{"formula": "initially bare tetragonal SrTiO3(001), SrO-ended, after adsorbing 5.0 HBr per nm²", "case": "1.21 nm² cell", "xc": "r2SCAN+rVV10", "remark": "a rebuilt layer, which a real surface needn't reach; from a provisional projection", "mean ICOHP of the intact back bonds to Sr, Ti before the modification (surface O bonded to 1 H of the added atoms) [eV]": -2.21, "mean ICOHP of the intact back bonds to Sr, Ti after the modification (surface O bonded to 1 H of the added atoms) [eV]": -1.50}